monoclinic SrCa5Se6 (C2/m), (010)-oriented surface, 18.9 Å slab / r²SCAN / ionization potential (IP) 4.61 eV
thortveitite-type cobalt pyrophosphate, (110)-oriented surface, 5.0 Å slab / HSE12 / ionization potential (IP) 8.26 eV
orthorhombic Bi2SeO6 (Ccce), (110)-oriented surface, 10.7 Å slab / LDA / ionization potential (IP) 6.90 eV
trigonal TiP2O6F2 (P-3m1), 2D form, layer count 2 / r²SCAN / ionization potential (IP) 8.19 eV